Calculated properties

Crystal	System	Theory	Remark	Shortest O–Hf bond length [Å]	Maximum O–Hf bond length [Å]	r(O_surf–Cu_ads) [Å]
hydroxylated m-HfO₂(1̄11) slab with 2.3 singly coordinated and 2.3 bridge-bonded OH groups per nm² of surface	surface O atom (bonded to 2 Hf, and to Cu of the adsorbate; 0.7 Å below the adsorbate-free surface's top heavy atom) beside the adsorbed product of the step O-H* + Cu(hfac)(vtms) → O-Cu(vtms)* + Hhfac (vtms = vinyltrimethylsilane), areal coverage of 0.76 per square nanometer	r²SCAN+rVV10	the product may have lower forms	2.03	2.06	1.90